Formula, Space group, Method, Shear modulus (Hill average) [GPa], Young's modulus (Hill average) [GPa], Poisson's ratio (Hill average), Longitudinal speed of sound in a polycrystal [km/s], Transverse speed of sound in a polycrystal [km/s], measured
TiO2-II, Pbcn, r2SCAN, 97.22, 255.8, 0.316, 9.151, 4.751, "TiO2 (phase not stated): shear modulus = 112 GPa, Young's modulus = 280 GPa (typical, dense ceramic); TiO2 (rutile, P42/mnm): Poisson's ratio = 0.28, longitudinal speed of sound = 9.21 km/s (isotropic polycrystalline average), transverse speed of sound = 5.14 km/s (polycrystal)"